Calculated properties

a-GaZnO (Ga:Zn = 2:1), O atom (neighbours Ga at 1.88 Å (which has 4 O), Ga at 1.90 Å (4 O), Ga at 1.92 Å (5 O)), pristine structure from quench run 6, 1 eV line broadening, absolute energy scale set by the measured peak of ZnO / r2SCAN with a full core hole (remark: not checked against measurements; a learned potential made the glass) / O K-edge absorption intensity at the top of peak 1 of 2 (as a cross section): 1.24 Mb / cross section at the 2nd of 2 maxima in the O K-edge NEXAFS: 0.72 Mb
anatase titania, N–Y defect pair (N_O–Y_Ti), charge +1, spin 1/2, about Cs symmetry, nucleus: Y with 5 O at 2.12 to 2.26 Å and 1 N at 2.42 Å, part of the defect, 2.42 Å from the atom with the most spin / HSE06 hybrid DFT (remark: the isotropic part lacks core polarization) / smallest-magnitude principal value of the ⁸⁹Y hyperfine tensor: 3.21 MHz / ⁸⁹Y principal hyperfine coupling constant (intermediate in magnitude): 4.42 MHz / ⁸⁹Y HFC principal value (largest in magnitude): 5.28 MHz
clean (-111) face of m-ZrO2, reaction AlMe2(OiPr) → AlMe(OiPr)* + Me* (dissociative adsorption), periodic cell with a 1.33 nm² cross section / HSE06-D3(BJ)//r2SCAN+rVV10 / calculated gap between the highest occupied and lowest unoccupied levels of the unreacted thin slab (surface states included): 5.25 eV / top of the slab's occupied states referenced to vacuum before the step: -7.57 eV / slab LUMO energy relative to vacuum before the reaction step: -2.32 eV / calculated band gap of the thin slab at the transition state (surface states included): 4.48 eV / calculated thin-slab Eg including surface states in the adsorbed-product state: 3.86 eV
zirconium orthosilicate (ZrSiO4) (I41/amd), F–N defect pair (F_O–N_O), minimum-energy configuration at every charge state / DD-r2SCAN (remark: the supercell may bias an open shell's anisotropy; not checked against measurements) / strain derivative of the defect formation energy, dE_f/dε, for biaxial tension in the (001) plane, q = +1, EF at the VBM: -75 meV/% / rate of change of the formation energy with uniaxial-stress tensile strain along [100], q = +1, Fermi energy at the valence band edge, lowest value over orientations: -97 meV/% / max ∂E_form/∂ε for [100] uniaxial stress, tension positive, maximum taken over orientations, charge state q = +1, εF = VBM: 26 meV/%
amorphous oxide with a metal composition of In:Ga:Zn = 2:1:3, In atom (bonded to 6 O at 2.08 to 2.40 Å), quenched structure 6, no defects / LAK on r2SCAN geometries (remark: such values missed their lab check, which had only other elements; a learned potential made the glass) / quadrupole coupling constant C_Q of ¹¹⁵In: 178 MHz
single ruthenium adatom at the Ti-substituted A step (square microfacet) of Ru(0001), Ti in every third edge site / r2SCAN+rVV10 (remark: this method missed its lab check on barriers; the adatom is metastable, as it's lower once it enters or rearranges the surface; the program warned about an electronic state; the slab's magnetism may be an artefact; the added element's arrangement is assumed) / step-descent barrier by hopping, from the upper step edge: 0.983 eV / ES barrier for descent by hopping, E_saddle(step) − E_saddle(terrace): 0.510 eV / push-out barrier for step descent, from the upper edge: 0.288 eV
amorphous Ga-Zn oxide (Ga:Zn = 1:5), O atom (bonded to 3 Zn; 2.68 Å from the defect) at interstitial H (charge -1; as H on metal; nearest metals Zn at 1.7 Å, Ga at 1.8 Å, Zn at 2.2 Å, Zn at 3.0 Å and Zn at 3.1 Å) / LAK on r2SCAN geometries (remark: such values missed their lab check; a learned potential made the glass; usually not the lowest form at this charge) / ¹⁷O NMR quadrupolar coupling parameter C_Q: 5.47 MHz
gaseous CoCp(CO)(SMe2), name: carbonyl(cyclopentadienyl)(dimethyl sulfide)cobalt / binary-encounter-Bethe (BEB) theory on G0W0 levels//ωB97X-D3(BJ) (remark: not checked against measurements; a ground state's spin is unsure) / total electron-impact ionization cross section at 50 eV: 28.0 Å² / total electron-impact ionization cross section at 70 eV: 30.0 Å² / total electron-impact ionization cross section at 100 eV: 29.8 Å² / total electron-impact ionization cross section at 200 eV: 24.6 Å² / total electron-impact ionization cross section at 500 eV: 15.0 Å² / total electron-impact ionization cross section at 1000 eV: 9.28 Å²
alpha-quartz SiO2 (P3221), Hf on Si's site next to Hf on Si's site, charge -1, spin 1/2, about C1 symmetry / r2SCAN on HSE06 geometries / combined contribution of all hafnium atoms to the net spin magnetisation: 0.63 electrons / combined contribution of all oxygen atoms to the net spin magnetisation: 0.36 electrons / combined contribution of all silicon atoms to the net spin magnetisation: 0.01 electrons
amorphous oxide with a metal composition of In:Ga:Zn = 10:1:1, In atom (bonded to 5 O at 2.05 to 2.19 Å), quenched structure 5, no defects / r2SCAN with semicore states (remark: such values missed their lab check, which had only other elements; a learned potential made the glass; the sign means little, as η is near 1) / quadrupole coupling constant C_Q of ¹¹⁵In: -215 MHz
a-InGaO (In:Ga = 1:2), O atom (bonded to 1 In and 3 Ga at 1.90 to 2.24 Å), quenched structure 3, no defects / LAK on r2SCAN geometries (remark: such values missed their lab check; a learned potential made the glass) / ¹⁷O NMR quadrupolar coupling parameter C_Q: 1.50 MHz
MgCp2 adsorbed on bare monoclinic HfO2(001), non-dissociative adsorption, θ = 0.95 nm⁻² / HSE06-D3//r2SCAN+rVV10 (remark: not checked against measurements; partly dissociated, with a bond stretched by over 18%; the surface is metastable, as it has a lower form; a bond of the surface opens) / adsorption energy (negative if bound): -3.21 eV